How well do first-principles methods describe perovskite MgGeO3?

Bulk modulus
- lab: 229 GPa (perovskite)
- calculated, SevenNet-l3i5 (machine-learned potential): 186.1 GPa
- calculated, SG4: 200.9 GPa
- calculated, MACE-MPA-0+D3(BJ) (machine-learned potential): 197.5 GPa
- calculated, SevenNet-0 (machine-learned potential): 185.7 GPa
- calculated, MACE-MPA-0 (machine-learned potential): 189 GPa
- calculated, DFT (PBEsol): 199.9 GPa
- calculated, DFT (r2SCAN): 216 GPa
- calculated, rigid-ion Morse (force field): 219.3 GPa